Simulation summary

HSE06 on r²SCAN geometries predicts that an extra Zn atom in hydrogenated amorphous silicon carbide (SiC:H) with 42% H (charge +2, Fermi level at mid-gap, mean over cells' lowest sites) (remark: not checked against measurements; the glass is a bond-switching model) has a solution energy (against a free Zn atom) of 2.95 eV. RPBE on r²SCAN geometries gives Hf on Al's site in NiAl [Pm-3m] (rich limits set by the pure elements or spontaneous vacancies, ignoring other compounds) (remark: not checked against measurements) a solution energy (Ni-rich, Hf from bulk Hf) of -0.51 eV and a solution energy (Al-rich, Hf from bulk Hf) of 0.53 eV.